DFT results

r2SCAN+rVV10 gives orthorhombic BeSiN2 [Pna21] a formation energy from the elements of -1.46 eV/atom.

BEEF-vdW predicts that ZrGeTe4 [Cmc21] has a formation energy from the elements of -0.51 eV/atom.

DFT-LDA predicts that Li2EuGeS4 [I-42m] has a formation energy from the elements of -1.31 eV/atom.

revPBE gives C1b MnNiSb a formation energy from the elements of -0.22 eV/atom.